Simulation summary

ordered Ga₀.₂₅Al₀.₇₅P [#215], point defect Ru(Ga), an ordered alloy
functional: r2SCAN with HSE06 band edges
most positive thermodynamically stable charge state: 1 e

Al₃N₄Y [#8], point defect Rh(Al), an ordered alloy, on the 2a site with 4 N neighbours at a mean 1.95 Å
functional: DD-RSH-CAM
most positive thermodynamically stable charge state: 2 e
lowest stable defect charge state: -2 e

ordered In₀.₂₅Al₀.₇₅As [#215], point defect Liᵢ, an ordered alloy
functional: HSE06
remark: a lower state may be missing; this method missed its lab check
most positive thermodynamically stable charge state: 1 e
lowest stable defect charge state: 0.00 e

YAG (Al₅O₁₂Y₃), point defect Re(Y)
functional: DD-RSH-CAM
remark: the carriers may be the host's own; a charge may not be stable
most positive thermodynamically stable charge state: 4 e

quartz-type GeO₂, point defect Pd(Ge)
functional: DD-RSH-CAM
remark: a further charge may be stable; the carriers may be the host's own; a charge may not be stable
most positive thermodynamically stable charge state: 4 e

ordered In₀.₅Al₀.₅P [#115], point defect F(P)
functional: r2SCAN with HSE06 band edges
most positive thermodynamically stable charge state: 2 e

t-HfO₂, point defect Rh(Hf)
functional: r2SCAN with HSE06 band edges
remark: a further charge may be stable
most positive thermodynamically stable charge state: 4 e
lowest stable defect charge state: -3 e

hexagonal MoTe₂, point defect Pd(Mo)
functional: r2SCAN+rVV10 with HSE06 band edges
remark: a charge may not be stable; a further charge may be stable
most positive thermodynamically stable charge state: 2 e

ordered Ga₀.₈₇₅Al₀.₁₂₅As [#216], point defect Ag(Ga), an ordered alloy, on the 24g site with 4 As neighbours at a mean 2.46 Å
functional: HSE06
remark: a further charge may be stable
most positive thermodynamically stable charge state: 0.00 e
lowest stable defect charge state: -2 e

ordered Mg₀.₅Zn₀.₅O [#26], point defect Au(Mg), an ordered alloy
functional: HSE06
most positive thermodynamically stable charge state: 2 e
lowest stable defect charge state: -1 e

an adatom of Au on free-standing monolayer TiS3
functional: HSE06
maximum stable defect charge q_max: 1 e
lowest thermodynamically stable charge state: 0.00 e

zircon (O₄SiZr), point defect Mn(Si)
functional: DD-RSH-CAM
remark: the carriers may be the host's own; a charge may not be stable; this method missed its lab check
most positive thermodynamically stable charge state: 3 e

ordered GeSe₀.₂₅S₀.₇₅ [#2], point defect La(Ge), an ordered alloy, on the 2i site with 3 S neighbours at a mean 2.44 Å
functional: DD-RSH-CAM
remark: a further charge may be stable; this method missed its lab check
most positive thermodynamically stable charge state: 1 e
lowest stable defect charge state: 0.00 e

HfZrO4 [P21], Au on Hf's site, an ordered alloy
functional: HSE06
most positive thermodynamically stable charge state: 1 e
lowest stable defect charge state: -3 e

zinc-blende AlP [#216], point defect Bi(P)
functional: r2SCAN with HSE06 band edges
most positive thermodynamically stable charge state: 1 e
lowest stable defect charge state: 0.00 e

luzonite Ga₀.₇₅Al₀.₂₅As [#215], point defect Nb(Ga), an ordered alloy
functional: DD-RSH-CAM
most positive thermodynamically stable charge state: 1 e
lowest stable defect charge state: 0.00 e

ordered AlSb₀.₁₂₅As₀.₈₇₅ [#216], point defect Hᵢ, an ordered alloy
functional: HSE06
remark: a lower state may be missing
most positive thermodynamically stable charge state: 1 e
lowest stable defect charge state: -1 e

zinc-blende GaSb [F-43m], interstitial Au
functional: DD-RSH-CAM
remark: a lower state may be missing; this method missed its lab check
most positive thermodynamically stable charge state: 1 e

3R-MoS2 [R3m], H on S's site, on the 3a site with 3 Mo neighbours at a mean 2.40 Å
functional: DD-RSH-CAM
remark: a charge may not be stable; this method missed its lab check
most positive thermodynamically stable charge state: 1 e

ferroelectric LiO₃Ta, point defect Pd(Ta)
functional: DD-RSH-CAM
remark: a further charge may be stable; the carriers may be the host's own; a charge may not be stable
most positive thermodynamically stable charge state: 3 e

orthorhombic Sb₂Se₃ [#62], point defect Pb(Sb), on the 4c site with 6 Se neighbours at a mean 2.95 Å
functional: DD-RSH-CAM
remark: this method missed its lab check
most positive thermodynamically stable charge state: 1 e
lowest stable defect charge state: -1 e

wurtzite CdSe, point defect Re(Cd)
functional: r2SCAN+rVV10 with HSE06 band edges
remark: a charge may not be stable
most positive thermodynamically stable charge state: 3 e

CuAu-I Ga₀.₅Al₀.₅As, point defect Nb(Ga), an ordered alloy
functional: DD-RSH-CAM
remark: a charge may not be stable
most positive thermodynamically stable charge state: 2 e
lowest stable defect charge state: -1 e

B-Nb₂O₅, point defect Er(Nb)
functional: r2SCAN with HSE06 band edges
remark: a further charge may be stable
most positive thermodynamically stable charge state: 0.00 e
lowest stable defect charge state: -2 e